Calculated properties

According to GGA-PBEsol, a (010) slab of CsZnAs [C2/m, #12] (thickness t = 6.3 Å) has a surface energy γ of 0.46 J m⁻².
At the PET-OMAD-S (machine-learned potential) level, the (110) surface of HfTa3Si2 [Fmm2] (4.4 Å film) shows a surface energy γ of 2.41 J m⁻².
At the r2SCAN+rVV10 level, a (11-20) slab of Ni2AuInSb [P3m1, #156] (thickness t = 6.3 Å) shows a surface energy γ of 1.26 J m⁻².
According to HSEsol, the (11-20) surface of ScInS2 [P63/mmc] (9.2 Å film) (remark: doubtful: it includes the strain energy of another functional's geometry) has a surface energy γ of 0.69 J m⁻².